First-principles data

crystal & symmetry & case & theory & remark & result \\
\hline
amorphous In-Ga mixed oxide with a molar In-to-Ga ratio of 1:2 & - & O atom (neighbours Ga at 1.80 Å (which has 4 O), Ga at 1.83 Å (4 O), In at 2.22 Å (4 O); 3.0 Å from the defect) at an O vacancy (charge 0; the missing O was bonded to 1 In and 3 Ga; nearest metals In at 1.8 Å, Ga at 1.9 Å, Ga at 2.3 Å, Ga at 2.3 Å and Ga at 3.2 Å) & r2SCAN with a full core hole & such values missed their lab check; a learned potential made the glass & shift of the onset of the O K-edge absorption (relative to the same atom without the defect) -0.56 eV; shift of the centroid of the O K-edge absorption (relative to the same atom without the defect) 0.24 eV \\
wurtzite GaN & P63mc & Cd on Ga's site next to Sc on Ga's site, charge -1, atom: N with 2 Ga at 1.88 to 1.89 Å, 1 Sc at 2.01 Å and 1 Cd at 2.18 Å, 2.0 Å from the defect & PBEsol ΔSCF on r2SCAN geometries & such values missed their lab check & core-level N 1s binding-energy shift (relative to the perfect crystal) -1.26 eV \\
cubic Sc2O3 & Ia-3 & N on O's site next to N on O's site, in its lowest form at each charge & HSE & the supercell may bias an open shell's anisotropy; it may have changed its form; not checked against measurements & change in formation energy at +2% biaxial strain in the (001) plane in the most favourable orientation (charge +3, Fermi level at the valence band top) -169 meV \\
N-vacancy–2H complex near the interface of a Si3N4 overlayer on the polar GaN faces & - & interface 2 between GaN (N face, (000-1)) and amorphous Si3N4, 1.4 Å into the Si3N4 & HISS & one site in one model; one charge is only metastable; the passivant doesn't stay bonded at the defect; the same calculation in HSE06 missed its lab check & transition level above valence band of GaN (+2/+1) 0.16 eV \\
gas-phase exchange SiH2(CH3)(N(CH3)2) + AlH3 = SiH3N(CH3)2 + AlH2(CH3) & - & - & r2SCAN-D4//ωB97X-D3(BJ) & not checked against measurements & reaction enthalpy at 298 K 0.8 kJ/mol \\
CuAu-I ordered GaInAs2 & No. 115 & point defect Cu_Ga, N↑ − N↓ equivalent to 1 μB at q = -1 and 0 μB at q = -2 & DD-r2SCAN & such values missed their lab check & relaxation energy (charge -1, from the geometry of charge -2) 0.08 eV; Huang Rhys factor (charge -1, from the geometry of charge -2) 6.5; effective phonon energy (charge -1, along the -1/-2 configuration coordinate) 11 meV; relaxation energy (charge -2, from the geometry of charge -1) 0.09 eV; Huang Rhys factor (charge -2, from the geometry of charge -1) 6.8; effective phonon energy (charge -2, along the -1/-2 configuration coordinate) 12 meV \\
amorphous Al2O3 with 7.2 OH per nm² & - & Ru atom (in a molecule with no bond to the surface; bonded to 10 C) of intact adsorbed (benzene)(1,3-cyclohexadiene)ruthenium, coverage 0.90 per nm² & r2SCAN ΔSCF on r2SCAN+rVV10 geometries & not checked against measurements; one small patch, and a learned potential made the glass; the surface is metastable, as it has a lower form; less sure for a transition metal in a compound & core-level Ru 3d5/2 binding-energy shift (relative to Ru bonded to 10 C in gaseous Ru(C6H6)(chd)) -0.52 eV; initial-state part of the Ru 3d5/2 shift (relative to Ru bonded to 10 C in gaseous Ru(C6H6)(chd)) 0.20 eV; final-state (screening) part of the Ru 3d5/2 shift (relative to Ru bonded to 10 C in gaseous Ru(C6H6)(chd)) -0.72 eV \\
antipolar orthorhombic (Pbca) HfO2 with Gd on 6.25% of the cation sites and compensating vacancies on 1.56% of the O sites & - & clamped to the polar phase's (111) plane at -2% biaxial strain, in its own lowest orientation, one quasi-random Hf30Gd2O63 cell & r2SCAN+rVV10 & - & effective coordination number of Gd 6.8; mean bond length of Gd 2.297 Å; effective coordination number of Hf 6.6; mean bond length of Hf 2.114 Å; effective coordination number of O 3.4; mean bond length of O 2.119 Å \\